| Formula | Space group | System | Functional | Remark | Energy of formation [eV] |
|---|---|---|---|---|---|
| RuRh2Ga3 | P-3m1 | neutral Rh vacancy (site 3 of 3), 36-atom cell, from the pure elements | DFT-PBEsol | - | 1.87 |
| hexagonal NbCu2 | P6_3/mmc, no. 194 | neutral Cu-on-Nb antisite defect (Cu_{Nb}), Cu-rich case, periodic cell with 36 atoms | OFR2 | doubtful: it includes the strain energy of another functional's geometry | 0.35 |
| orthorhombic Ni5AuSn2 | Ama2, no. 40 | neutral Sn-on-Au antisite defect (Sn_{Au}), relative to the pure elements, supercell of 48 atoms | PET-OMAD-S (machine-learned potential) | - | 0.35 |
| tetragonal NbW3 | P4_2/mmc, no. 131 | neutral Nb monovacancy (V_{Nb}), Nb-rich case, periodic cell with 32 atoms | r2SCAN+D3(BJ) | - | 3.34 |
| triclinic SrCuBiSe3 | P-1, no. 2 | neutral Xe interstitial (Xe_{i}), relative to the pure elements, supercell of 36 atoms | N12 | doubtful: it includes the strain energy of another functional's geometry | 2.09 |
| trigonal In4Ga2Te3Se3 | P3m1, no. 156 | neutral Se monovacancy (V_{Se}) (site 1 of 3), relative to the pure elements, supercell of 36 atoms | r2SCAN+D3(BJ) | - | 2.89 |
| orthorhombic Cs2Mn3Te4 | Ibam, no. 72 | neutral Cs monovacancy (V_{Cs}), relative to the pure elements, supercell of 36 atoms | PET-OMat-S (machine-learned potential) | not the ground state | 1.95 |
| trigonal Ge4Si5C3 | P3m1, no. 156 | neutral Ge-on-C antisite defect (Ge_{C}) (site 2 of 3), relative to the pure elements, supercell of 36 atoms | DFT-HSE06 | doubtful: it includes the strain energy of another functional's geometry | -1.28 |